Computed values

Calculations on Fᵢ in wurtzite cadmium sulphide (Δμ_i = 0 for all elements, relative to the elemental phases) with rev-vdW-DF2 with HSE06 band edges (remark: a lower state may be missing; not checked against measurements) yield a defect formation enthalpy with the Fermi energy at midgap of -1.88 eV and an energetically most favorable charge state, Fermi level halfway between VBM and CBM of -1 e.

Calculations on Pdᵢ in gallium arsenide (Δμ_i = 0 for all elements, relative to the elemental phases) with rev-vdW-DF2 with HSE06 band edges (remark: a lower state may be missing; not checked against measurements) yield a defect formation enthalpy with the Fermi energy at midgap of 1.36 eV and an energetically most favorable charge state, Fermi level halfway between VBM and CBM of 0.00 e.